First-principles data

methylated amorphous SiO₂ with 2.8 Si-CH₃/nm² and 1.4 OH/nm² (model of SiOCH), reaction Ru(acac)2(CO)2 → Ru(acac)2(CO)* + CO (Ru(acac)2(CO)2 = bis(acetylacetonato)dicarbonylruthenium) at a full inhibitor layer of (dimethylamino)trimethylsilane (bound by SiMe3(NMe2) + H* → SiC3H9* + C2H7N; 0.7 per nm²), 1.45 nm² cell
functional: r2SCAN+rVV10
remark: one patch of a glass that a learned potential made; the slab may have a lower form
Bader net atomic charge of the reacting O at the saddle point: -1.68 e
Bader net atomic charge of the reacting Ru at the saddle point: 1.38 e
Bader net atomic charge of the reacting C at the saddle point: 1.21 e